Task: estimate the SG4 result for Ti3TaN [Pm-3m].
Answer: min. optical phonon freq. at Γ (imag. as negative) 187.2 cm^-1

Task: estimate the r2SCAN result for NaInSe2 [P-3m1] (-3% biaxial strain in the (0001) plane).
Answer: min. optical phonon freq. at Γ (imag. as negative) 110.0 cm^-1, orientationally averaged electronic relative permittivity ε_r,∞ 6.492 and n_avg (long-wavelength limit, mean over directions) 2.548

Q: What does r²SCAN+D4 give for Cu2 La1 Lu1 O2 Se2 [#99] ((100)-plane biaxial strain: +1%)?
A: The min. optical phonon freq. at Γ (imag. as negative) is 46.12 cm^-1, the orientationally averaged electronic relative permittivity ε_r,∞ is 7.302 and the n_avg (long-wavelength limit, mean over directions) is 2.702.

Task: estimate the SG4 result for α-VIr [#65] (-1.5% strain along the [100] axis, no transverse cell relaxation).
Answer: min. optical phonon freq. at Γ (imag. as negative) 126.5 cm^-1

Q: What does PET-OMAD-S (machine-learned potential) give for ordered Sn0.5Ge0.5As [#122] (with the lattice vectors of ZnGeAs2)?
A: The min. optical phonon freq. at Γ (imag. as negative) is -116.4 cm^-1.

Task: estimate the HISS+SOC result for Al1 Be1 Ga1 Te4 [#82].
Answer: min. optical phonon freq. at Γ (imag. as negative) 75.24 cm^-1

Task: estimate the r2SCAN result for AgAlC4P2N2 [Cmm2].
Answer: min. optical phonon freq. at Γ (imag. as negative) -25.81 cm^-1, orientationally averaged electronic relative permittivity ε_r,∞ 2.638 and n_avg (long-wavelength limit, mean over directions) 1.624

Q: What does HSE06 give for Ba1 Ca1 O1 Te1 [#186]?
A: The min. optical phonon freq. at Γ (imag. as negative) is 46.81 cm^-1.

Q: What does r2SCAN give for Ti2Ta2C3 [C2/m]?
A: The min. optical phonon freq. at Γ (imag. as negative) is 139.8 cm^-1.

Task: estimate the r2SCAN result for Bi1 Hf1 La1 O6 [#149].
Answer: min. optical phonon freq. at Γ (imag. as negative) 76.36 cm^-1

Task: estimate the r2SCAN result for infinite-layer CaCuO2 (+0.75% strain applied along the [110] axis).
Answer: min. optical phonon freq. at Γ (imag. as negative) 142.8 cm^-1

Task: estimate the MACE-MPA-0 (machine-learned potential) result for Ba2 Cu1 Ge6 Ni1 [#38] (at 8 GPa).
Answer: min. optical phonon freq. at Γ (imag. as negative) 75.00 cm^-1

Q: What does r2SCAN give for γ-Mg2GeO4 (-1.5% strain applied along the [001] axis)?
A: The min. optical phonon freq. at Γ (imag. as negative) is 207.4 cm^-1.

Task: estimate the r2SCAN result for O5 Sr2 Zn3 [#71].
Answer: min. optical phonon freq. at Γ (imag. as negative) -27.45 cm^-1

Q: What does r2SCAN give for cubic ReO3 [Pm-3m] (at 12 GPa)?
A: The min. optical phonon freq. at Γ (imag. as negative) is 377.1 cm^-1.

Q: What does r2SCAN give for RbTlIn2Cl4 [P2/m]?
A: The min. optical phonon freq. at Γ (imag. as negative) is -57.71 cm^-1, the orientationally averaged electronic relative permittivity ε_r,∞ is 3.828 and the n_avg (long-wavelength limit, mean over directions) is 1.956.